DFT results

monoclinic HfO<sub>2</sub>, substitutional Au impurity at the Hf site, q = -3, Au displaced from the lattice site on relaxation, similar to a vacancy–interstitial complex by DFT (r2SCAN) -> off-centre shift of gold relative to the lattice site 1.19 Å